First-principles data

HSE06@PBE predicts that the tin platinum sulfide SnPtS₄ [P3m1] has a calculated smallest direct gap of 2.109 eV.

GW (G0W0 from PBE) predicts that 1T-SnSSe has a calculated smallest direct gap of 1.937 eV.